Computed values

With HSE06-D3(BJ)//r2SCAN+rVV10 with a CCSD(T) cluster correction, we obtain for the reaction SiH3(g) + Cl* → SiH3Cl(g) (abstraction by a radical) at a surface Sn atom next to Ge on Ge(001)-(2×1):Cl (A = 2.56 nm² per surface cell) (remark: r2SCAN+rVV10 missed its lab check on barriers; no saddle was found) an energetic span δE, max(Ej − Ei) with state j after state i, desorption included of 0.32 eV.